Crystal  Case  Method  Remark  Result
(001)-oriented polar orthorhombic Hf₀.₅Zr₀.₅O₂ (space group Pca2_1) between short-circuited titanium-terminated TiN(111) electrodes  8 cation planes thick, ordered alloy, rock-salt TiN strained to fit the film, single domain, polarization counted from cubic fluorite, with Ge in place of all the outermost cations at its top interface, polarized toward the top interface  spin-polarized r2SCAN+rVV10 on geometries relaxed without spin  the same calculation in HSE06 missed its lab check; an interface reacted  φBn at the interface where P points from the electrode into the film 1.02 eV; electron barrier height for polarization directed toward the interface 1.71 eV; depth of the valence-band maximum below the electrode Fermi level (P away from the interface) 3.63 eV; p-type SBH (polarization into the interface) 2.93 eV
zero-bias junction of w-Al₀.₆₇Sc₀.₃₃N(0001) with Ti-terminated TiN(111) on both sides  8 cation planes thick, ordered alloy with zigzag chains of the rarer cation, rock-salt TiN strained to fit the film, single domain, with Si in place of all the outermost cations at its top interface, polarized away from the top interface  HSE06 band edges on the r2SCAN+rVV10 line-up  this method missed its lab check; the electrode is strained by up to 5.6%; an interface reacted; carriers spilled into the film in r2SCAN+rVV10, so barriers and fields reflect a pinned band edge, not the interface  φBn at the interface where P points from the electrode into the film -0.10 eV; electron barrier height for polarization directed toward the interface 2.23 eV; depth of the valence-band maximum below the electrode Fermi level (P away from the interface) 4.54 eV; p-type SBH (polarization into the interface) 2.21 eV
MFM capacitor of tetragonal (P4mm) PbZr₀.₅Ti₀.₅O₃ (001) with its VN(001) top and bottom electrodes shorted  17 cation planes thick, ending in PbO, ordered alloy, rock-salt VN strained to fit the film, abrupt single-domain model  PBEsol on r2SCAN+rVV10 geometries  the same calculation in HSE06 missed its lab check; carriers spilled into the film in r2SCAN+rVV10, so barriers and fields reflect a pinned band edge, not the interface  φBn at the interface where P points from the electrode into the film -0.13 eV; electron barrier height for polarization directed toward the interface 0.43 eV; depth of the valence-band maximum below the electrode Fermi level (P away from the interface) 2.52 eV; p-type SBH (polarization into the interface) 1.96 eV
a shorted capacitor of polar (Pca21) HfO2 (001) between Hf-ended HfN(111) electrodes  8 cation planes thick, rock-salt HfN strained to fit the film, abrupt single-domain model, polarization counted from cubic fluorite  PBEsol with a finer k-mesh on r2SCAN+rVV10 geometries  the same calculation in HSE06 missed its lab check; the electrode is strained by up to 5.8%  φBn at the interface where P points from the electrode into the film 0.92 eV; electron barrier height for polarization directed toward the interface 1.62 eV; depth of the valence-band maximum below the electrode Fermi level (P away from the interface) 3.50 eV; p-type SBH (polarization into the interface) 2.80 eV
(001)-oriented polar orthorhombic Hf₀.₅Zr₀.₅O₂ (space group Pca2_1) between short-circuited oxygen-terminated RuO₂(100) electrodes  8 cation planes thick, ordered alloy, rutile RuO2 strained to fit the film, abrupt single-domain model, polarization counted from cubic fluorite, with 1/2 O removed and 1/2 N added for each outermost cation at its top interface, polarized toward the top interface  r2SCAN+rVV10  the same calculation in HSE06 missed its lab check; an electrode reconstructed; the film became distorted at an interface  φBn at the interface where P points from the electrode into the film 3.81 eV; electron barrier height for polarization directed toward the interface 1.93 eV; depth of the valence-band maximum below the electrode Fermi level (P away from the interface) 0.79 eV; p-type SBH (polarization into the interface) 2.67 eV
short-circuited Pt(111)/wurtzite Al₀.₆₇Sc₀.₃₃N(0001)/Pt(111) capacitor  8 cation planes, zigzag-chain alloy, strained fcc platinum electrodes, atomically sharp interfaces, single domain, Ti interlayer substituting the first metal plane of the top electrode, polarization pointing away from the top electrode  HSE06 band edges on the r2SCAN+rVV10 line-up  this method missed its lab check; an electrode reconstructed  φBn at the interface where P points from the electrode into the film 0.88 eV; electron barrier height for polarization directed toward the interface 2.61 eV; depth of the valence-band maximum below the electrode Fermi level (P away from the interface) 3.46 eV; p-type SBH (polarization into the interface) 1.72 eV
a shorted capacitor of polar (Pca21) ZrO2 (111) between Ru(0001) electrodes  6 cation planes thick, hcp Ru strained to fit the film, abrupt single-domain model, polarization counted from cubic fluorite, with 1/2 O added and 1/2 H added for each outermost cation at its top interface, polarized away from the top interface  HSE06 band edges on the r2SCAN+rVV10 line-up  this method missed its lab check  φBn at the interface where P points from the electrode into the film 2.39 eV; electron barrier height for polarization directed toward the interface 2.32 eV; depth of the valence-band maximum below the electrode Fermi level (P away from the interface) 3.13 eV; p-type SBH (polarization into the interface) 3.21 eV
zero-bias junction of w-Al₀.₈₆Sc₀.₁₄N(0001) with Nb-terminated NbN(111) on both sides  8-cation-plane alloy slab with ordered zigzag chains of the minor cation, NbN in the NaCl structure epitaxially strained to the slab, atomically abrupt contacts, no domain walls  RPBE on r2SCAN+rVV10 geometries  the same calculation in HSE06 missed its lab check  φBn at the interface where P points from the electrode into the film 0.97 eV; electron barrier height for polarization directed toward the interface 1.91 eV; depth of the valence-band maximum below the electrode Fermi level (P away from the interface) 2.62 eV; p-type SBH (polarization into the interface) 1.68 eV
SrVO₃(001)/PbTiO₃(001)/SrRuO₃(001) stack, listed top to bottom, with both electrodes SrO-terminated and tetragonal P4mm PbTiO₃, short-circuited  17 cation planes thick, ending in TiO2, cubic perovskite SrRuO3 and cubic perovskite SrVO3 strained to fit the film, abrupt single-domain model, polarized away from the top interface, reached by spontaneous reversal from the opposite polarity  HSE06 band edges on the r2SCAN+rVV10 line-up  this method missed its lab check; carriers spilled into the film in r2SCAN+rVV10, so barriers and fields reflect a pinned band edge, not the interface  φBn at the interface where P points from the electrode into the film 1.48 eV; electron barrier height for polarization directed toward the interface 0.22 eV; depth of the valence-band maximum below the electrode Fermi level (P away from the interface) 1.37 eV; p-type SBH (polarization into the interface) 2.64 eV
short-circuited W(110)/HfO₂(001)/W(110) capacitor with a polar Pca2_1 film  8 cation planes thick, bcc W strained to fit the film, abrupt single-domain model, polarization counted from cubic fluorite, with 1/2 O added for each outermost cation at its top interface, polarized toward the top interface  TASK on r2SCAN+rVV10 geometries  the same calculation in HSE06 missed its lab check  φBn at the interface where P points from the electrode into the film 2.30 eV; electron barrier height for polarization directed toward the interface 2.63 eV; depth of the valence-band maximum below the electrode Fermi level (P away from the interface) 3.55 eV; p-type SBH (polarization into the interface) 3.22 eV
a shorted capacitor of tetragonal (P4mm) PbTiO3 (001) between Ru-ended RuAl(001) electrodes  16 cation planes thick, ending in TiO2 below and PbO above, CsCl-type RuAl strained to fit the film, abrupt single-domain model, polarized toward the top interface  PBEsol on r2SCAN+rVV10 geometries  the same calculation in HSE06 missed its lab check; the electrode is strained by up to 8.0%  φBn at the interface where P points from the electrode into the film 0.59 eV; electron barrier height for polarization directed toward the interface 0.40 eV; depth of the valence-band maximum below the electrode Fermi level (P away from the interface) 1.10 eV; p-type SBH (polarization into the interface) 1.29 eV
shorted MIM capacitor with Ni(001) electrodes and a tetragonal (P42/nmc) Hf₀.₅Zr₀.₅O₂(100) dielectric  8 cation planes thick, ordered alloy, clamped to the polar phase's lattice, pseudocubic indices, fourfold axis in the plane along the polar phase's long axis, fcc Ni strained to fit the film, abrupt single-domain model  r2SCAN+rVV10  the same calculation in HSE06 missed its lab check  electron barrier height averaged over both interfaces 1.21 eV; hole injection barrier averaged over the top and bottom electrodes 3.64 eV
a shorted capacitor of polar (Pca21) Hf0.5Zr0.5O2 (001) between Mo(110) electrodes  8 cation planes thick, ordered alloy, bcc Mo strained to fit the film, abrupt single-domain model, polarization counted from cubic fluorite, with Al in place of the metal of the electrode's first plane at its top interface, polarized away from the top interface  HSE06 band edges on the r2SCAN+rVV10 line-up  this method missed its lab check; an electrode reconstructed  φBn at the interface where P points from the electrode into the film 1.71 eV; electron barrier height for polarization directed toward the interface 1.89 eV; depth of the valence-band maximum below the electrode Fermi level (P away from the interface) 4.05 eV; p-type SBH (polarization into the interface) 3.87 eV
short-circuited Pt(111)/wurtzite AlN(0001)/Pt(111) capacitor  8 cation planes thick, fcc Pt strained to fit the film, abrupt single-domain model, with 1 N added for each outermost cation at its top interface, polarized away from the top interface  HSE06 band edges on the r2SCAN+rVV10 line-up  this method missed its lab check; an electrode reconstructed  φBn at the interface where P points from the electrode into the film 4.13 eV; electron barrier height for polarization directed toward the interface 3.62 eV; depth of the valence-band maximum below the electrode Fermi level (P away from the interface) 1.52 eV; p-type SBH (polarization into the interface) 2.03 eV
MFM capacitor at 0 V (ferroelectric: tetragonal P4mm PbTiO₃ (001), both electrodes: Pt (001))  17 cation planes, TiO₂-terminated, fcc Pt strained to the film, abrupt single-domain model, Al in place of all the outermost cations at the top interface, polarized toward the top interface  r2SCAN+rVV10  the same calculation in HSE06 missed its lab check; carriers spilled into the film in r2SCAN+rVV10, so barriers and fields reflect a pinned band edge, not the interface  φBn at the interface where P points from the electrode into the film 0.78 eV; electron barrier height for polarization directed toward the interface -0.13 eV; depth of the valence-band maximum below the electrode Fermi level (P away from the interface) 1.24 eV; p-type SBH (polarization into the interface) 2.14 eV
(001)-oriented polar orthorhombic Hf₀.₅Zr₀.₅O₂ (space group Pca2_1) between short-circuited oxygen-terminated IrO₂(100) electrodes  8 cation planes thick, ordered alloy, rutile IrO2 strained to fit the film, abrupt single-domain model, polarization counted from cubic fluorite, with 1/2 O removed and 1/2 F added for each outermost cation at its top interface, polarized away from the top interface  RPBE on r2SCAN+rVV10 geometries  the same calculation in HSE06 missed its lab check  φBn at the interface where P points from the electrode into the film 2.46 eV; electron barrier height for polarization directed toward the interface 1.34 eV; depth of the valence-band maximum below the electrode Fermi level (P away from the interface) 1.67 eV; p-type SBH (polarization into the interface) 2.79 eV
zero-bias junction of w-Ga₀.₆₇Sc₀.₃₃N(0001) with N-terminated ZrN(111) on both sides  8-cation-plane alloy slab with ordered zigzag chains of the minor cation, ZrN in the NaCl structure epitaxially strained to the slab, atomically abrupt contacts, no domain walls  r2SCAN+rVV10  the same calculation in HSE06 missed its lab check; an electrode reconstructed  φBn at the interface where P points from the electrode into the film 2.94 eV; electron barrier height for polarization directed toward the interface 1.39 eV; depth of the valence-band maximum below the electrode Fermi level (P away from the interface) 0.47 eV; p-type SBH (polarization into the interface) 2.02 eV
short-circuited CoSi₂/o-Hf₀.₅Zr₀.₅O₂/CoSi₂ heterostructure (polar Pca2_1 phase, Si-terminated electrodes, all layers (001)-oriented)  8 cation planes thick, ordered alloy, fluorite-type CoSi2 strained to fit the film, abrupt single-domain model, polarization counted from cubic fluorite, with 1/2 O added and 1/2 H added for each outermost cation at its top interface, polarized toward the top interface  HSE06 band edges on the r2SCAN+rVV10 line-up  this method missed its lab check; the electrode is strained by up to 5.1%; an electrode reconstructed; electrons in the film probably pin an interface's barrier  φBn at the interface where P points from the electrode into the film 1.82 eV; electron barrier height for polarization directed toward the interface 0.80 eV; depth of the valence-band maximum below the electrode Fermi level (P away from the interface) 3.92 eV; p-type SBH (polarization into the interface) 4.94 eV
a shorted capacitor of wurtzite Al0.86Sc0.14N (0001) between Al(111) electrodes  8 cation planes thick, ordered alloy with zigzag chains of the rarer cation, fcc Al strained to fit the film, abrupt single-domain model  PBEsol with a finer k-mesh on r2SCAN+rVV10 geometries  the same calculation in HSE06 missed its lab check; an electrode reconstructed  φBn at the interface where P points from the electrode into the film 1.04 eV; electron barrier height for polarization directed toward the interface 1.26 eV; depth of the valence-band maximum below the electrode Fermi level (P away from the interface) 2.39 eV; p-type SBH (polarization into the interface) 2.16 eV
shorted metal/ferroelectric/metal capacitor with a tetragonal PbTiO₃ (001) film (space group P4mm) between a SrO-ended SrRuO₃(001) bottom contact and an Al(001) top contact  film 17 cation planes thick, TiO₂-terminated, cubic perovskite SrRuO₃ and fcc Al both strained to fit the film, abrupt interfaces and a single domain, polarized downward, reached by spontaneous polarization reversal from up  PBEsol with a finer k-mesh on r2SCAN+rVV10 geometries  the same calculation in HSE06 missed its lab check; an electrode reconstructed; carriers spilled into the film in r2SCAN+rVV10, so barriers and fields reflect a pinned band edge, not the interface  φBn at the interface where P points from the electrode into the film -0.10 eV; electron barrier height for polarization directed toward the interface -0.13 eV; depth of the valence-band maximum below the electrode Fermi level (P away from the interface) 1.75 eV; p-type SBH (polarization into the interface) 1.78 eV